HSE predicts that B on C's site next to Mg on C's site in C (Fd-3m) (charge 0, spin 1/2, about Cs symmetry, nucleus: C with 3 C at 1.48 to 1.50 Å and 1 Mg at 1.92 Å, with the most spin) has a principal ¹³C hyperfine value (smallest in size) of 27.9 MHz, a principal ¹³C hyperfine value (middle in size) of 28.2 MHz, a principal ¹³C hyperfine value (largest in size) of 200 MHz and a core-polarization part of the isotropic ¹³C hyperfine coupling of -67.2 MHz.

HSE predicts that Mg_Si–Si_C in 4H-carborundum (4H polytype, charge -1, spin 1/2, on the quasi-cubic site of C and the quasi-cubic site of Si, about C3v symmetry, nucleus: C with 4 Si at 1.87 to 1.89 Å, 5.8 Å from the atom with the most spin, mean of 6 alike) has a principal ¹³C hyperfine value (smallest in size) of 1.38 MHz, a principal ¹³C hyperfine value (middle in size) of 1.44 MHz, a principal ¹³C hyperfine value (largest in size) of 2.39 MHz and a core-polarization part of the isotropic ¹³C hyperfine coupling of -0.15 MHz.